Calculated properties

Within r²SCAN+rVV10//rev-vdW-DF2, the reaction Mo(N(CH3)2)4(g) → Mo(s) + 4 CH3NCH2(g) + 2 H2(g) (remark: this method missed its lab check, putting depositions too far uphill) is found to have an electronic reaction energy of 3.72 eV, a reaction free energy with each gas at 1 bar (200 °C) of -0.46 eV, a reaction free energy with each gas at 1 bar (300 °C) of -1.19 eV and a reaction free energy with each gas at 1 bar (400 °C) of -1.92 eV.
An ordered monolayer of the carboxylic acid C5H10O2 (R-COOH → RCOO* + ½ H2, R = butyl) on pristine (0001) facet of Ru was studied in optB88-vdW on rev-vdW-DF2 geometries (remark: this kind of calculation missed its lab check), where its packing density with the lowest energy per molecule (out of 3.97, 4.54 and 5.29) equals 4.54 molecules/nm².
Within r²SCAN, an O atom (bonded to 2 In and 2 Zn; 2.92 Å from the defect) at interstitial H (charge -1; as H on metal; nearest metals In at 1.8 Å, In at 2.3 Å, In at 2.4 Å, Zn at 2.7 Å and In at 3.4 Å) in amorphous multicomponent oxide with In, Ga and Zn cations in a mole ratio of 5:1:3 (remark: not checked against measurements; a learned potential made the glass; usually not the lowest form at this charge; includes a lasting rearrangement of the glass; without the cell's charged background, about 0.2 eV higher per unit of positive charge; with the core hole its sign may differ) is found to have an initial-state O 1s binding-energy shift (relative to its element's mean in the defect-free film) of -0.07 eV and an initial-state O 1s binding-energy shift (relative to the same atom without the defect) of -0.06 eV.
A C atom (bonded to 3 C and Y; one of 3 alike) of intact adsorbed Y(MeCp)3 on α-cristobalite SiO2(101) with 4.9 single silanols per nm² (coverage 0.61 per nm²) was studied in HSE06 ΔSCF on r²SCAN+rVV10 geometries (remark: its lab check passed, but had no case like this), where its core-level C 1s binding energy (from the vacuum level of the adsorbate-free surface, calibrated to one measured line) equals 289.28 eV.